| formula | case | functional | remark | ΔBE(Al 2p3/2) vs. the substrate peak [eV] |
|---|---|---|---|---|
| amorphous Al$_{2}$O$_{3}$ with a surface OH density of 7.2 nm⁻² | surface Al atom (bonded to 5 O, and to O of the adsorbate; 1.9 Å below the adsorbate-free surface's top heavy atom) beside intact adsorbed SiMe3(OEt), coverage = 0.90/nm2 | PBEsol ΔSCF on r2SCAN+rVV10 geometries | its lab check passed, but had no case like this; one small patch, and a learned potential made the glass; the surface is metastable, as it has a lower form | 0.73 |